magnesiocoulsonite (MgO₄V₂) by CHGNet 0.3.0 (machine-learned potential) (remark: not the ground state) -> K_0 104 GPa
orthorhombic potassium magnesium titanium oxide K₂MgTiO₄ (space group Pmm2) by vdW-DF-C09 -> theoretical minimum direct band gap 0.643 eV